With HISS, we obtain for a germanium vacancy (V_Ge) near the interface of SiO₂ with (001)-oriented Si₀.₇₅Ge₀.₂₅ biaxially strained to match silicon (2.1 Å deep in Si₀.₇₅Ge₀.₂₅ from interface 1, site coordinated by 1 Ge and 3 Si) (remark: one site in one model; one charge is only metastable; the defect moves or rebonds away from this site; includes a wider rearrangement of the stack; its rebonding leaves an atom further out short of a bond; not converged with the cell's size; the same calculation in HSE06 missed its lab check) an E(+2/+1) − EV, with EV of Si₀.₇₅Ge₀.₂₅ of -0.38 eV.